First-principles data

Ga$_4$P$_3$Sb in No. 38, at the lattice parameters of In$_4$P$_3$Sb
functional: PET-MAD-S 1.6+D3(BJ) (machine-learned potential)
lowest optical phonon at the zone centre (negative if imaginary): 66.95 cm⁻¹